Calculated properties

PBEsol predicts that Al replacing As in CdAs2 in No. 98 (1 out of 16) has a theoretical E_gap (HOMO-LUMO) of 0.000 eV.
r2SCAN predicts that the (111) Rb2PoBr6 surface in No. 225 (d_slab = 12.5 Å) has an IP of 6.69 eV.